{"formula": "unsupported 6-cation-layer (100) slab cleaved from ferroelectric o-HfO₂ (Pca21)", "case": "polar axis c, with 1 × (O added as a peroxide) on each face per 25 Å² cell", "xc": "PBEsol on r²SCAN+rVV10 geometries", "remark": "not checked against measurements", "surface energy (mean of both faces, relative to the crystal and free O2 at 0 K) [J/m2]": 1.59, "energy with respect to the bulk monoclinic (P21/c) phase and isolated O₂ at 0 K [meV per cation]": 478.3, "energy of the parent bulk crystal relative to the bulk monoclinic (P21/c) phase [meV per cation]": 60.0, "energy change on O₂ uptake by the bare film to form peroxide, per oxygen atom added (negative if favored) [eV]": -0.065, "abs. face-to-face vacuum-level offset [eV]": 0.00}
{"formula": "Pbcn ZrO₂ (101) slab in vacuum (8 cation layers)", "case": "indexed on a 5.0 × 5.6 × 5.2 Å cell, with 2 H2O taken up on each face per 41 Å² cell", "xc": "r²SCAN+rVV10", "remark": "this method missed its lab check; the Pbcn crystal isn't quite a minimum; it may have no barrier to the lower form; only metastable", "surface energy (mean of both faces, relative to the crystal and free H2O at 0 K) [J/m2]": 0.28}
{"formula": "unsupported 2-cation-layer Hf₀.₅Zr₀.₅O₂ (101) slab cleaved from the tetragonal P42/nmc phase", "case": "indexed on a 3.6 × 3.6 × 5.2 Å cell, Hf and Zr in alternate planes, bare", "xc": "r²SCAN on r²SCAN+rVV10 geometries", "remark": "not checked against measurements", "surface energy (mean of both faces) [J/m2]": 1.21, "E_rel (reference: bulk monoclinic P21/c) [meV per cation]": 967.8, "energy of the parent bulk crystal relative to the bulk monoclinic (P21/c) phase [meV per cation]": 114.1, "abs. face-to-face vacuum-level offset [eV]": 0.04}